First-principles data

## gas-phase dissociation Co(NH2)(chd)⁻ → Co(chd) + NH2⁻, chd: 1,3-cyclohexadiene
ωB97M-V//ωB97X-D3(BJ) results
remark: not checked against measurements; a ground state's spin is unsure
dissociation energy D_0: 3.48 eV